pair of neutral Xe and W atoms in vacuum, lowest electronic state found, relative to the separate atoms by scalar-relativistic ωB97M-V (remark: not checked against measurements) → pair interaction energy at an interatomic distance of 0.4 Å 8534.0 eV, pair interaction energy at an interatomic distance of 0.45 Å 5909.2 eV, pair interaction energy at an interatomic distance of 0.5 Å 4232.1 eV, pair interaction energy at an interatomic distance of 0.6 Å 2331.5 eV, pair interaction energy at an interatomic distance of 0.7 Å 1342.8 eV, pair interaction energy at an interatomic distance of 0.8 Å 799.8 eV
pair of neutral Rh and Tl atoms in vacuum, lowest electronic state found, relative to the separate atoms by scalar-relativistic r2SCAN (remark: not checked against measurements) → pair interaction energy at an interatomic distance of 0.9 Å 469.1 eV, pair interaction energy at an interatomic distance of 1 Å 297.2 eV
pair of neutral W and Pb atoms in vacuum, lowest electronic state found, relative to the separate atoms by scalar-relativistic Hartree-Fock (remark: not checked against measurements) → pair interaction energy at an interatomic distance of 1 Å 355.0 eV, pair interaction energy at an interatomic distance of 1.1 Å 230.0 eV
pair of neutral F and Rh atoms in vacuum, lowest electronic state found, relative to the separate atoms by scalar-relativistic LDA (remark: not checked against measurements) → pair interaction energy at an interatomic distance of 1.1 Å 25.99 eV, pair interaction energy at an interatomic distance of 1.2 Å 12.95 eV, pair interaction energy at an interatomic distance of 1.3 Å 4.947 eV, pair interaction energy at an interatomic distance of 1.4 Å 0.162 eV, pair interaction energy at an interatomic distance of 1.5 Å -2.717 eV, pair interaction energy at an interatomic distance of 1.6 Å -4.310 eV